Calculated properties

HfZrSe₄ (Cmmm, #65), pressure: 4 GPa; GGA-PBEsol; lattice constant a 8.895 Å; lattice constant b 8.898 Å; lattice constant c 3.704 Å; density 6.635 g/cm³; mean distance to the nearest neighbour 2.585 Å; mean distance from the Se site to its 3 nearest neighbours 2.605 Å
Sc₃InN₄ (C2/m, #12), C2/m atomic arrangement with 46% mixed pairs; r²SCAN; lattice constant a 10.17 Å; lattice constant b 4.547 Å; lattice constant c 9.105 Å; density 5.388 g/cm³; mean distance to the nearest neighbour 2.223 Å; β of the conventional cell 116.5 °
Pb3Hf2SnO9 (P4/mmm), at 3 GPa; r²SCAN; lattice constant a 4.092 Å; lattice constant c 12.21 Å; density 10.08 g/cm³; mean distance to the nearest neighbour 2.204 Å; mean distance from the Hf site to its 6 nearest neighbours 2.046 Å
Sc₂In₂AlGaN₆ (Pm, #6), under biaxial strain of -0.5% in the (010) plane; GGA-PBE; lattice constant a 5.509 Å; lattice constant b 3.187 Å; lattice constant c 7.636 Å; density 6.196 g/cm³; mean distance to the nearest neighbour 2.171 Å; shortest distance from Sc to its first shell of neighbours 2.172 Å
ZrWS₄ (P2/m, #10), pressure: 1.5 GPa; rev-vdW-DF2; lattice constant a 5.702 Å; lattice constant b 3.374 Å; lattice constant c 5.876 Å; density 5.924 g/cm³; mean distance to the nearest neighbour 2.457 Å; shortest distance from Zr to its first shell of neighbours 2.533 Å
BaSrMnWO₆ (F-43m, #216), pressure: 4 GPa; GGA-PBEsol (remark: doubtful); lattice constant a 7.868 Å; density 7.634 g/cm³; shortest distance from O to its first shell of neighbours 1.940 Å; longest distance from O to its first shell of neighbours 1.993 Å; change in volume -7.427 %
AgNiNbO₄ (P4₃22, #95); PBE+U; lattice constant a 6.343 Å; lattice constant c 8.976 Å
tin telluride (P6₃/mmc, #194); r²SCAN; lattice constant a 5.399 Å; lattice constant c 6.420 Å; density 5.047 g/cm³; mean distance to the nearest neighbour 3.117 Å; vs observed: SnTe (Fm-3m): density 6.5 g/cm³